With r2SCAN+rVV10, we obtain for a freestanding sheet of β-GaS (number of layers: 1) a mean electron mass of 0.56 electron masses. With PBE, we obtain for a (100) slab of Cd5S2Se2Te [I-4m2] (4.3 Å thick) an ionization potential of 5.36 eV. With PBE, we obtain for a (001) slab of TaNb2C3 [I4/mmm] (13.4 Å thick) a work function of 3.55 eV. Calculations on the (0001) surface of CrSi2 [P6422] (8.4 Å film) with LDA yield a work function of 4.48 eV. Measurements on CrSi2 (P6222) find a work function of 3.78 eV. With PBE+D4, we obtain for a (11-20) film of LiInS2 (about 8 Å thick (on the ordered crystal's own axes), with Se for the outermost S) an ionization potential of 6.28 eV. With MACE-MPA-0+D3(BJ) (machine-learned potential), we obtain for a freestanding sheet of Mo4S5SeTe2 [Cm] (number of layers: 1) a cleavage energy of 0.51 J/m². Calculations on a (010) slab of LiCo2GaO4 [C2/m] (5.7 Å thick) with PBEsol yield a surface energy of 0.79 J/m². Calculations on a (11-20) slab of GaAlNP [R3m] (6.9 Å thick) with PBEsol yield a mean distance to the nearest neighbour of 1.921 Å, a distance between the film's outermost nuclei of 5.956 Å and a shortest distance between two atoms of 1.721 Å. Calculations on a (100) slab of TiSiO4 [Cmmm] (6.3 Å thick) with PBEsol yield an electron affinity of 4.67 eV. Calculations on pyrochlore Ir2Pb2O7 with PBEsol yield a lattice constant a of 10.27 Å. With PBEsol, we obtain for Ga incorporated on the Zn sublattice in half-Heusler LiZnP (dopant: Ga, 25%) a lattice constant a of 5.737 Å and a mean distance from the doped site to its 4 nearest neighbours of 2.519 Å. With LDA, we obtain for Al incorporated on the Si sublattice (site 1 of 2) in ordered Ge1.5Si1.5N4 [C2] (on 1 of 6 sublattice sites) (remark: doubtful: it includes the strain energy of another functional's geometry) a substitution energy of 0.92 eV.